First-principles data

With DFT (r2SCAN), we obtain for SrScZn₂ in P4/mmm, #123 a reflectance at 450 nm of 54 %, a reflectance at 550 nm of 51 %, a reflectance at 633 nm of 53 % and a reflectance at 650 nm of 53 %. Calculations on CaRu₂Ge₂ in Fddd, #70 with DFT (r2SCAN) yield a reflectance at 450 nm of 45 %, a reflectance at 550 nm of 42 %, a reflectance at 633 nm of 41 % and a reflectance at 650 nm of 41 %. Calculations on HfZr3S6 in C2/m with DFT (r2SCAN) yield a reflectance at 450 nm of 21 %, a reflectance at 550 nm of 27 %, a reflectance at 633 nm of 43 % and a reflectance at 650 nm of 46 %. With DFT (r2SCAN), we obtain for HoRhZn in Pnma a reflectance at 450 nm of 54 %, a reflectance at 550 nm of 56 %, a reflectance at 633 nm of 57 % and a reflectance at 650 nm of 57 %. With DFT (r2SCAN), we obtain for TaNb3Ga2C2 in P3m1 a reflectance at 450 nm of 48 %, a reflectance at 550 nm of 47 %, a reflectance at 633 nm of 47 % and a reflectance at 650 nm of 47 %. With DFT (r2SCAN), we obtain for NiGeAs₄ in P2₁/c, #14 a reflectance at 450 nm of 59 %, a reflectance at 550 nm of 58 %, a reflectance at 633 nm of 57 % and a reflectance at 650 nm of 56 %. With DFT (r2SCAN), we obtain for γ′-tetrairon nitride in Pm3̄m, #221 a reflectance at 450 nm of 47 %, a reflectance at 550 nm of 46 %, a reflectance at 633 nm of 51 % and a reflectance at 650 nm of 51 %. Calculations on Fe₄CoRh₃ in P4/mmm, #123 with DFT (r2SCAN) yield a reflectance at 450 nm of 58 %, a reflectance at 550 nm of 53 %, a reflectance at 633 nm of 53 % and a reflectance at 650 nm of 54 %.